MACE-MPA-0 (machine-learned potential) gives a neutral Al antisite on the Li site in LiAlO₂ (lithium aluminate) (P4₁2₁2) (32-atom cell, from the pure elements) (remark: doubtful) a formation enthalpy of 3.12 eV.